Computed values

compound	system	theory	remark	C_Q(¹⁷O) [MHz]
amorphous InGaZnO4 of low density (5.24 g/cm³)	O atom (bonded to 2 In and 1 Ga; 3.27 Å from the defect) at interstitial H (charge -1; as H on metal; nearest metals Zn at 1.7 Å, Zn at 1.8 Å, Ga at 3.3 Å, In at 3.5 Å and In at 3.6 Å)	LAK on r2SCAN geometries	such values missed their lab check; a learned potential made the glass; usually not the lowest form at this charge; includes a lasting rearrangement of the glass	5.34